{"compound": "MFM capacitor at V = 0 (film: Pca21 ZrO2 (001), both electrodes: TiN (111) with Ti termination)", "system": "8 cation planes thick, rock-salt TiN strained to fit the film, abrupt single-domain model, polarization counted from cubic fluorite, polarized from bottom to top, with one O moved from the film's outermost layer into the electrode at the bottom interface, one per 80 Å², neutral cell", "method": "r²SCAN+rVV10", "remark": "not checked against measurements; an electrode reconstructed; the defect may be spread over several sites", "electron donation from the defect to the bottom electrode (BE) atoms by Bader partitioning": -0.72, "number of electrons donated by the defect to the top electrode's own atoms (Bader analysis)": 0.09, "Bader atomic charge of the relocated O [e]": -1.46, "distance of the displaced O past the first metallic plane of the electrode [Å]": 1.10}
{"compound": "pristine copper (111) substrate", "system": "C atom (bonded to 2 H and 2 C; one of 2 alike) of intact adsorbed (1,3-cyclohexadiene)(methylcyclopentadienyl)iridium, adsorbate coverage of 0.67 per nm²", "method": "r²SCAN ΔSCF on r²SCAN+rVV10 geometries", "remark": "not checked against measurements; partly dissociated, with a bond stretched by over 18%; a charge-transfer final state, so the main line may lie higher", "core-level C 1s binding-energy shift (relative to C bonded to 2 H and 2 C in gaseous Ir(MeCp)(chd), after adding the adsorbate-free surface's work function) [eV]": 0.09, "final-state (screening) part of the C 1s shift (relative to C bonded to 2 H and 2 C in gaseous Ir(MeCp)(chd), after adding the adsorbate-free surface's work function) [eV]": -1.63}
{"compound": "OH-terminated α-cristobalite SiO2(101) bearing 4.9 single Si–OH groups per square nanometer", "system": "Ru atom (in HORu; bonded to O, and to 2 O of the surface) of the adsorbed product of the step O-Ru(EtCp)* + H2O + H2O → O-Ru(OH)* + EtCpH + H2O (earlier: Ru(EtCp)(dmpd) binds at O-H and loses dmpd as Hdmpd; dmpd = 2,4-dimethylpentadienyl), adsorbate coverage of 0.61 per nm²", "method": "HSE06 ΔSCF on r²SCAN+rVV10 geometries", "remark": "not checked against measurements; the product may have lower forms; less sure, as electrons probably drifted into a level that the hole pulls down; about the mean of a spin-split line; functionals disagree widely; less sure for a transition metal in a compound", "core-level Ru 3d5/2 binding-energy shift (relative to Ru bonded to 10 C in gaseous Ru(EtCp)(dmpd)) [eV]": 3.81}
{"compound": "Si(100)-(2×1), with one F on each dimer atom", "system": "one impact of a neutral 75 eV Ar atom, incident along the normal, aimed at a point 0.1 Å from the middle of the widest gap between the top atoms, on a line that passes 1.89 Å from Si 1.2 Å below the top and 0.15 Å from Si 2.5 Å below the top, slab at 0 K, depths below the host's highest atom, negative above it", "method": "r²SCAN molecular dynamics", "remark": "the slab is thin for this impact; one trajectory, not a mean", "projectile depth d(t = 504.9 fs) [Å]": 3.45}
{"compound": "Mo3Al", "space_group": "Pm-3n", "system": "vacancy-mediated Ca diffusion, replacing molybdenum, with a molybdenum-site vacancy as its partner", "method": "PBEsol on r²SCAN geometries", "remark": "not checked against measurements; an upper bound; activation energies built on it missed their lab check", "energy barrier for migration parallel to [010] [eV]": 4.44, "upper bound on the barrier to 3D long-range migration, E_m [eV]": 4.71, "highest saddle-point energy for solute jumps, relative to the most stable solute–vacancy pair [eV]": 2.50}
{"compound": "bare InAs(110)", "system": "C atom (in C2H6Al; bonded to 3 H and Al; C-Al 1.98 Å) of the adsorbed product of the step AlMe3 → AlMe2* + Me*, coverage 0.64 per nm²", "method": "r²SCAN ΔSCF on r²SCAN+rVV10 geometries", "remark": "its lab check passed, but had no case like this; the product may have lower forms", "C 1s BE (vs. E_vac of the adsorbate-free surface, one-point calibration to experiment) [eV]": 288.33}
{"compound": "monoclinic ZrO2", "space_group": "P21/c", "system": "In on Zr's site", "method": "r2SCAN meta-GGA", "Bader charge of the In atom in charge state +1 [e]": 2.03}
{"compound": "clean monoclinic HfO2(-111) surface", "system": "one impact of a neutral 25 eV C atom, 0 K slab, normal-incidence trajectory whose line lies 0.80 Å from O 1.2 Å under the top and 1.59 Å from Hf 1.2 Å under the top", "method": "RPBE on r²SCAN geometries", "remark": "not checked against measurements; one trajectory, not a mean", "lasting ΔE: relaxed slab with C and whatever it lost, at rest, minus pristine slab and free C [eV]": -3.13}
{"compound": "near-interfacial O_i defect in an a-HfO2/a-InGa3Zn2O8 stack", "system": "a-HfO2 at 0.0 Å from interface 2, charge state +2: 2 O, charge state -2: 2 Hf + 1 In + 1 Zn", "method": "HSE06 hybrid DFT", "remark": "one site in one model; the defect moves or rebonds away from this site; this method missed its lab check", "one third of the trace of the 17O hyperfine tensor A, atom with the most spin, charge state -1 [MHz]": -53.3}
{"compound": "initially bare ZrN(100), after replacing 7.2 N per nm² by 3 F each", "system": "0.84 nm² cell", "method": "RPBE//r²SCAN+rVV10", "remark": "a rebuilt layer, which a real surface needn't reach", "φ [eV]": 4.89, "Δφ vs. the unmodified surface [eV]": 2.76}
{"compound": "bare a-Al2O3", "system": "etch step CHF3(g) → CF2 (near the surface, with no covalent bond to it) + F (on 1 Al) + H (on 1 O) (CHF3 breaking its C-F bond), 1.11 nm² surface cell", "method": "r²SCAN+rVV10", "remark": "one patch of a glass that a learned potential made", "pre-reaction highest occupied energy level of the slab with respect to vacuum [eV]": -7.20, "energy of the lowest unoccupied state of the initial slab, referenced to vacuum [eV]": -2.90, "change in the slab's outward dipole per simulation cell from the unreacted surface to the products before desorption [e Å]": 0.21}
{"compound": "Ge(100)-(2×1) slab fully Br-capped at the dimers, one Br per dimer atom", "system": "etch step (*Ge)2(*GeBr)GeBr + Br(g) → Ge-Br-Ge, with the radical bridging the two atoms whose bond has parted (Br• breaking the Ge-Ge dimer bond), 1.28 nm² surface cell", "method": "r²SCAN+rVV10", "remark": "without the halogen atom's spin-orbit coupling", "ZPVE correction to ΔE_rxn (product relative to separated reactants) [eV]": 0.02}
{"compound": "Ni at the Σ9 (221)[1-10] symmetric tilt grain boundary in fcc Rh", "system": "substituting for Rh, 2.31 solute atoms per nm²", "method": "GGA-PBEsol", "remark": "the functionals differ on the solute's moment", "Ni dopant magnetic moment [μ_B]": 0.00}
{"compound": "pristine molybdenum (110) substrate", "system": "Hf atom (bonded to 4 N) of intact adsorbed Hf(NEt2)4, adsorbate coverage of 0.65 per nm²", "method": "r²SCAN ΔSCF on r²SCAN+rVV10 geometries", "remark": "its lab check passed, but had no case like this; its calibration, in a metal, may not carry over; less sure for a transition metal in a compound", "Hf 4f7/2 binding energy (referenced to the Fermi level, calibrated to one measured line) [eV]": 15.50}
{"compound": "interstitial H near the β-Ga2O3(-201)/a-SiO2 interface", "system": "host a-SiO2, depth from interface 2: 1.6 Å, bonded neighbors: 1 O at q = +1, 1 Ga at q = -1", "method": "HISS", "remark": "one site in one model; one charge is only metastable; the H stays a proton, with its electrons on the stack's own atoms; its depth differs with its charge; the same calculation in HSE06 missed its lab check", "(+1/0) defect level above E_V of β-Ga2O3 [eV]": 7.06}
{"compound": "cubic Y2O3", "system": "Hf-H pair (Hf_{Y}–H_{i}), charge 0, on the Y site with 6 O at 2.28 Å, atom: O with 1 Hf at 2.14 Å and 3 Y at 2.28 to 2.37 Å, 2.1 Å from the defect", "method": "r²SCAN ΔSCF", "remark": "such values missed their lab check", "O 1s BE shift vs. pristine crystal [eV]": 0.36, "initial-state component of the oxygen 1s XPS chemical shift, referenced to the defect-free host [eV]": 0.36, "final-state contribution to the O 1s core-level shift relative to the perfect crystal [eV]": 0.00}
{"compound": "pristine Al(111) slab", "system": "band of the bend of CH bonded to two C and Ru (mixed with the C-C stretch of CH bonded to two C and Ru; the 4th highest in wavenumber of 6 such; 2 modes per cell) at the reacting site after the step RuCp2 → Ru(C5H5)* + C5H5*, cell area 1.1 nm²", "method": "GGA-PBEsol", "remark": "not checked against measurements; the product may have lower forms", "IR intensity per cell with the field normal to the surface [km/mol]": 0.1}
{"compound": "Ga-Zn-O in the amorphous phase (Ga:Zn at. ratio 1:1)", "system": "Zn atom (bonded to 4 O; 3.67 Å from the defect) at interstitial H (charge -1; as H on metal; nearest metals Zn at 1.7 Å, Zn at 1.7 Å, Zn at 3.2 Å, Ga at 3.3 Å and Ga at 3.3 Å)", "method": "r2SCAN meta-GGA", "remark": "not checked against measurements; a learned potential made the glass; usually not the lowest form at this charge; without the cell's charged background, about 0.2 eV higher per unit of positive charge; with the core hole its sign may differ", "initial-state chemical shift of the Zn 1s binding energy from its mean in the defect-free film [eV]": -0.19, "initial-state ΔBE(Zn 1s) vs. the same atom without the defect [eV]": -0.01}
{"compound": "B adatom on the mixed Si/Ti-terminated Ti5Si3(0001) surface", "system": "2.1 B atoms per nm², energetically preferred site", "method": "r²SCAN+rVV10 on rescaled rev-vdW-DF2 geometries", "remark": "the same calculation in rev-vdW-DF2 missed its lab check on pure metals; the slab may have a lower magnetic state", "E_ads(B) vs. BH3(g) − 3/2 H2(g) (exothermic if < 0) [eV]": -0.37}
{"compound": "a-InGaZnO4 (cooling rate 3 K/ps)", "system": "metal with a share of the trapped electrons at an O vacancy holding one H (charge -1; with two electrons trapped on metals)", "method": "HSE06 ΔSCF on r²SCAN geometries", "remark": "not checked against measurements; a learned potential made the glass; without the cell's charged background, about 0.2 eV higher per unit of positive charge; some sites may ionize in a larger cell; some sites include a lasting rearrangement of the glass; most sites are probably less stable than at charge +1", "average In 3d binding energy shift of the 6 In atoms coordinated by 3 O, with respect to the In average in the defect-free film [eV]": -0.30, "average In 3d binding energy shift of the 6 In atoms coordinated by 4 O, with respect to the In average in the defect-free film [eV]": -0.48, "average In 3d binding energy shift of the 6 In atoms coordinated by 5 O, with respect to the In average in the defect-free film [eV]": -0.45}
{"compound": "In at the Cu(111)/Al-terminated wurtzite AlN(0001) coincidence interface", "system": "1 solute per 0.72 nm², 13:9 surface unit cell match, twist angle 13.9°, AlN strain -2.2% and -2.2%", "method": "r2SCAN meta-GGA", "remark": "this method missed its lab check; an idealized interface, with no sites tried inside the AlN; the conductor would break within itself first; includes a transfer of charge that parted faces wouldn't have", "change in Griffith work of interfacial separation per solute atom (Rice-Wang, negative if embrittling), solute on the AlN fracture surface [eV]": -0.47, "change in interfacial work of separation ΔW_sep per area, solute on the AlN side after fracture [J/m²]": -0.10}
{"compound": "Si(GeH3)(OH)2–GeH3 + H2O (aqueous Si–Ge cleavage, SiGe cluster model)", "system": "no additional explicit waters, 1 M etchant, direct pathway without adduct formation", "method": "PBE0-D3(BJ)/SMD//B3LYP-D4", "remark": "this method missed its lab check", "G(reactant complex) − G(separated reactants) at 25 °C [kJ mol⁻¹]": 3.0, "transition-state free energy relative to infinitely separated reactants at 25 °C (Si–O bond forms as Si–Ge bond breaks, with H transfer) [kJ mol⁻¹]": 128.1, "relative free energy of the product complex (PC) at 25 °C, with the sum of the isolated reactants set to zero [kJ mol⁻¹]": -74.5}
{"compound": "In-Ga-O in the amorphous phase (In:Ga at. ratio 1:2)", "system": "Ga atom (neighbours O at 1.85, 1.96, 2.03 and 2.04 Å; H at 1.75 Å; nearest metal Ga at 2.94 Å; 1.75 Å from the defect) at an O vacancy holding two H (charge +2; as one H on metal and a hydroxyl; the missing O was bonded to 1 In and 2 Ga; nearest metals Ga at 1.9 Å, In at 2.2 Å, Ga at 2.5 Å, Ga at 2.8 Å and Ga at 3.6 Å)", "method": "HSE06 ΔSCF on r²SCAN geometries", "remark": "not checked against measurements; a learned potential made the glass; without the cell's charged background, about 0.2 eV higher per unit of positive charge", "ΔBE(Ga 2p) relative to the Ga mean in the defect-free film [eV]": 0.32}
{"compound": "Ga-Zn-O in the amorphous phase (Ga:Zn at. ratio 5:1)", "system": "O atom (bonded to 4 Ga; 3.01 Å from the defect) at an O vacancy (charge +2; the missing O was bonded to 3 Ga; nearest metals Ga at 1.8 Å, Ga at 2.0 Å, Ga at 2.4 Å, Ga at 3.2 Å and Ga at 3.2 Å)", "method": "HSE06 on r²SCAN geometries", "remark": "such values missed their lab check; a learned potential made the glass", "¹⁷O quadrupolar coupling constant C_Q [MHz]": -3.09}
{"compound": "gallium-doped tetragonal Hf0.5Zr0.5O2 (space group P42/nmc) with Ga on 12.5% of its cation sites and compensating vacancies on 3.12% of its O sites", "system": "in-plane lattice fixed to the polar phase's (001) plane at +2% biaxial strain, most stable orientation of this phase, one Hf14Zr14Ga4O62 special quasirandom structure", "method": "HSE06 on r²SCAN+rVV10 geometries", "remark": "the same calculation in r2SCAN+rVV10 missed its lab check; the polar phase is strongly distorted; the tetragonal cell is distorted, and is tetragonal only on average", "relative energy (polar Pca2_1 film = 0) [meV per formula unit]": -13.6}
{"compound": "wurtzite AlN", "space_group": "P63mc", "system": "Mo on Al's site, net spin 1 μB at charge +2 and 2 μB at charge +1", "method": "r2SCAN meta-GGA", "remark": "such barriers missed their lab check, and real ones can be far lower", "ΔE_b for h⁺ capture (Marcus), initial charge state +1 [eV]": 0.07}
{"compound": "a-In–Ga–Zn–O with cation ratio In:Ga:Zn = 1:3:2", "system": "O atom (bonded to 2 Ga and 2 Zn; 3.36 Å from the defect) at an O vacancy (charge +2; the missing O was bonded to 3 Ga and 1 Zn; nearest metals Ga at 2.1 Å, Ga at 2.3 Å, Ga at 2.3 Å, Zn at 2.4 Å and Ga at 3.0 Å)", "method": "r2SCAN meta-GGA", "remark": "such values missed their lab check; a learned potential made the glass", "¹⁷O quadrupolar coupling constant C_Q [MHz]": 0.70, "electric-field-gradient (EFG) asymmetry η": 0.28}
{"compound": "gaseous BCl2(OPh)", "system": "name: dichloro(phenoxy)borane", "method": "binary-encounter-Bethe (BEB) theory on G0W0 levels//ωB97X-D3(BJ)", "remark": "not checked against measurements", "σ_ion (total, electron impact, 10 eV) [Å²]": 0.143, "σ_ion (total, electron impact, 12 eV) [Å²]": 0.781, "σ_ion (total, electron impact, 15 eV) [Å²]": 3.12, "σ_ion (total, electron impact, 20 eV) [Å²]": 8.08, "σ_ion (total, electron impact, 30 eV) [Å²]": 15.5, "σ_ion (total, electron impact, 50 eV) [Å²]": 21.7}
{"compound": "Ga-Zn-O in the amorphous phase (Ga:Zn at. ratio 2:1)", "system": "Zn atom (with a share of the trapped electrons; neighbours O at 1.92 and 2.06 Å; nearest metal Zn at 2.42 Å; 1.62 Å from the defect) at an O vacancy (charge 0; the missing O was bonded to 2 Ga and 2 Zn; nearest metals Zn at 1.6 Å, Zn at 1.6 Å, Ga at 1.9 Å, Ga at 2.5 Å and Ga at 3.5 Å)", "method": "LAK on r²SCAN geometries", "remark": "such values missed their lab check; a learned potential made the glass", "C_Q(⁶⁷Zn) [MHz]": 42.7, "electric-field-gradient (EFG) asymmetry η": 0.55}
{"compound": "In-Ga-O in the amorphous phase (In:Ga at. ratio 2:1)", "system": "Ga atom (bonded to 5 O; 2.41 Å from the defect) at interstitial H (charge +1; as a hydroxyl; nearest metals Ga at 2.4 Å, Ga at 2.4 Å, Ga at 2.4 Å, In at 2.8 Å and In at 2.9 Å)", "method": "LAK on r²SCAN geometries", "remark": "such values missed their lab check; a learned potential made the glass; the sign means little, as η is near 1", "gallium-71 quadrupolar coupling C_Q [MHz]": 11.1}
{"compound": "gaseous IrCp(CO)2", "system": "name: dicarbonyl(cyclopentadienyl)iridium", "method": "G0W0@ωB97X-D3(BJ)//ωB97X-D3(BJ)", "remark": "not checked against measurements", "BE of occupied level 1 (levels counted from the highest, degeneracies grouped) [eV]": 7.6, "BE of occupied level 2 (levels counted from the highest, degeneracies grouped) [eV]": 8.4, "BE of occupied level 3 (levels counted from the highest, degeneracies grouped) [eV]": 9.4, "BE of occupied level 4 (levels counted from the highest, degeneracies grouped) [eV]": 10.2, "BE of occupied level 5 (levels counted from the highest, degeneracies grouped) [eV]": 10.2, "BE of occupied level 6 (levels counted from the highest, degeneracies grouped) [eV]": 10.9}
{"compound": "SiH4* + Cl* → SiH3* + HCl* on Ni/Si-terminated NiSi(111) with 6.9 Cl/nm² precoverage", "system": "surface cell area 1.16 nm²", "method": "harmonic transition-state theory on rev-vdW-DF2", "remark": "this method missed its lab check on clean surfaces' barriers; the surface itself rearranges; DFT didn't follow the whole path", "log10 of the reverse rate coefficient in s⁻¹ per surface site at 300 °C, for unit coverages of the reacting species": 1.4}